Simulation summary

When AlTa2C MAX phase (under 15 GPa) is calculated with r2SCAN+SOC, the average DOS within approximately ±0.2 eV of the Fermi level is 0.288 states/eV per atom.
We ran MS-B86bl on Ni6Pd2Co (C2/m, No. 12) and found that its average DOS within approximately ±0.2 eV of the Fermi level is 0.934 states/eV per atom, its spin polarization around the Fermi energy is -70.59 % and its largest local magnetic moment (spin contribution) is 2.022 μ_B.
When Ni4GeS4Se (R3m, No. 160) is calculated with PBEsol, the average DOS within approximately ±0.2 eV of the Fermi level is 0.606 states/eV per atom.
We ran SCAN+rVV10 on CaAu5 (P6/mmm) (remark: doubtful) and found that its average DOS within approximately ±0.2 eV of the Fermi level is 0.311 states/eV per atom.
We ran PBEsol on MnW2Ti (P4/nmm, No. 129) ((001) plane strained biaxially by +2.4%, remaining dimensions unchanged) and found that its average DOS within approximately ±0.2 eV of the Fermi level is 0.575 states/eV per atom, its strain energy E_s is 28.72 meV/atom and its half-trace of the in-plane stress tensor (compression negative) is 12.92 GPa.
When Mg6SnAl (P4/mmm) (+1% biaxial strain in the (100) plane) is calculated with vdW-DF2, the average DOS within approximately ±0.2 eV of the Fermi level is 0.441 states/eV per atom, the strain energy E_s is 1.006 meV/atom and the half-trace of the in-plane stress tensor (compression negative) is 0.668 GPa.
When FeCo4Ni2 (R3m) (-1% biaxial strain in the (0001) plane) is calculated with PBEsol, the average DOS within approximately ±0.2 eV of the Fermi level is 1.116 states/eV per atom, the spin polarization around the Fermi energy is -55.76 %, the largest local magnetic moment (spin contribution) is 2.131 μ_B, the strain energy E_s is 3.319 meV/atom and the half-trace of the in-plane stress tensor (compression negative) is -5.066 GPa.
When ordered Zr0.5Ti0.5SeTe (P3m1, No. 156) is calculated with rev-vdW-DF2, the average DOS within approximately ±0.2 eV of the Fermi level is 0.357 states/eV per atom.
We ran LAK on SnAl2GaLa2 (P-6m2, No. 187) and found that its average DOS within approximately ±0.2 eV of the Fermi level is 0.371 states/eV per atom.
When Rh3TiCa2 (R-3m, No. 166) (biaxially strained by +3.6% in the (11-20) plane) is calculated with vdW-DF3-opt1, the average DOS within approximately ±0.2 eV of the Fermi level is 0.895 states/eV per atom.
When Zn3Ta (I4/mmm, No. 139) is calculated with r²SCAN, the average DOS within approximately ±0.2 eV of the Fermi level is 0.624 states/eV per atom, the G_VRH is 58.64 GPa, the Young's modulus (Voigt–Reuss–Hill average) is 154.1 GPa, the elastic stiffness coefficient c11 is 216.2 GPa, the elastic stiffness coefficient c12 is 90.71 GPa and the elastic stiffness coefficient c13 is 113.5 GPa.
When ordered RbCu3Sn0.5Ge0.5 (R3m, No. 160) is calculated with LDA, the average DOS within approximately ±0.2 eV of the Fermi level is 0.277 states/eV per atom.